Simulation summary

- W (space group Pm$\bar{3}$n), $\mathrm{Cd_{W}}$, most favorable crystallographically distinct site: PBEsol on r2SCAN geometries (remark: not checked against measurements) solution energy of Cd relative to bulk Cd 2.18 eV
- CH2 adsorbed on Rh(211) precovered with 7.5 CH3 per nm², 1.07 nm² cell: rev-vdW-DF2 (remark: this method missed its lab check on clean surfaces; an adsorbed state may be short-lived) formation energy w.r.t. CH$_4$(g) + H$_2$(g) 1.26 eV, coverage-induced change in adsorption energy from the clean surface (positive if weaker) 0.74 eV
- SiH$_3$Cl adsorbate on Si-terminated Mo$_3$Si(110) bearing 7.4 Br atoms nm⁻², supercell area of 1.35 nm²: r2SCAN+rVV10//rev-vdW-DF2 (remark: the same calculation in rev-vdW-DF2 missed its lab check on clean surfaces; it binds differently on the clean surface) coverage-induced change in adsorption energy from the clean surface (positive if weaker) 1.42 eV
- ScAl (space group Pm$\bar{3}$m), Cu impurity, chemical-potential range limited by precipitation of the pure elements or by vacancies forming spontaneously, without other compounds as competing phases: optB86b-vdW on r2SCAN geometries (remark: the same calculation in r2SCAN missed its lab check; this route is in doubt) equilibrium activation energy Q for diffusion via Al vacancies in the Sc-rich limit, measured from its lowest-energy site 3.06 eV, equilibrium activation energy Q for diffusion via Al vacancies in the Al-rich limit, measured from its lowest-energy site 4.51 eV
- elementary step SiH$_4$* → SiH$_3$* + H* on F-covered Ir(211) with 14.6 preadsorbed F atoms per nm², supercell area of 1.09 nm²: RPBE//rev-vdW-DF2 (remark: the layer has a lower arrangement that the search missed; counts from the reactant's rearranged layer; the top may be too high, as its layer is in a higher form than the reactant's; the barrier may be too low, as DFT didn't follow the whole path; any barrier to entering the layer is left out) saddle-point energy with respect to the gaseous reactant 1.78 eV
- fluorinated ($\bar{1}$11)-oriented slab of monoclinic HfO$_2$ with 18.3 × 10¹⁴ fluorine atoms per cm², etch step HCl(g) → Cl (on 1 Hf) + H (on 1 O), with the surface's Hf-F and Hf-F formed, and O-Hf and Hf-F parted (HCl splitting its H-Cl bond, starting over Hf and O), 1.31 nm² supercell: HSE06-D3(BJ)//r2SCAN+rVV10 (remark: not checked against measurements; a higher saddle may lie on the way; the saddle covers only a later part of the step; the surface is metastable, as it has a lower form) activation barrier relative to the adsorbed state 1.12 eV, TS energy relative to separated reactants 0.69 eV, highest overall barrier between any state and a later state on the energy profile 1.12 eV
- hydroxylated α-Al2O3(0001), with 15.3 bridging OH per nm², reaction O-H* + FeCp2 → O-Fe(C5H5)* + CpH (first ligand exchange), 1.37 nm² cell: transition-state theory on ωB97M-V//r2SCAN+rVV10 (remark: r2SCAN+rVV10 missed its lab check on barriers; a spin crossing wasn't calculated; its electronic state is in doubt) log10 k (s⁻¹) for barrier crossing from the adsorbed state, 100 °C -28.3, log10 k (s⁻¹) for barrier crossing from the adsorbed state, 200 °C -19.2, log10 k (s⁻¹) for barrier crossing from the adsorbed state, 300 °C -13.3, log10 k (s⁻¹) for barrier crossing from the adsorbed state, 400 °C -9.2
- alpha-BeO, $\mathrm{Pt_{Be}}$: DD-RSH-CAM FWHM at 300 K of the luminescence from hole capture by a centre of charge -1 0.82 eV